O vacancy near the interface of HfO2/SiO2 on Si(001) (model 2), 0.6 Å into the amorphous SiO2 from interface 3, the second interface of SiO2 with HfO2, at a site bonded to 1 Hf + 1 Si
functional: HSE06
remark: one site in one model; this method missed its lab check
isotropic hyperfine coupling constant A_iso of the 29Si nucleus with the most spin density, charge state +1: -705.4 MHz

Al(N(CH3)2)Cp adsorbed on Al-terminated Ni2Al3(10-11)
functional: RPBE//rev-vdW-DF2
remark: the same calculation in rev-vdW-DF2 missed its lab check
formation energy relative to Al(s), CH4(g), NH3(g) and H2(g): 7.89 eV

dissociation of adsorbed N2H4 into adsorbed NH2NH and H on CO-precovered Mo(321) (9.0 CO per nm²), 1.11 nm² cell
functional: harmonic transition-state theory on RPBE//rev-vdW-DF2
remark: the layer rearranges into a lower form than its reference; the layer has a lower arrangement that the search missed; counts from the reactant's rearranged layer; the search may have missed a lower arrangement of the layer
200 °C forward rate constant, log10(k/s⁻¹): 1.1
300 °C forward rate constant, log10(k/s⁻¹): 3.2
400 °C forward rate constant, log10(k/s⁻¹): 4.7

beta-silicon nitride, V_N-C_Si, on the N site with 3 Si neighbours at a mean 1.73 Å, net spin 1 μB at charge 0 and 0 μB at charge -1, in a metastable form at charge -1
functional: DD-r2SCAN
remark: such values missed their lab check
free-to-bound emission linewidth at 0 K (electron capture in charge state 0): 0.55 eV
spectral width of the emission at T = 0 K (h⁺ capture, initial q = -1): 0.76 eV